Computed values

According to DFT (PBEsol), tetragonal VNbLu₂O₈ in I4̄ (remark: doubtful: the cell and its end members may not have kept one structure) has an energy of mixing from LuVO4 and LuNbO4 in the I41/a structure of 5.747 meV/atom.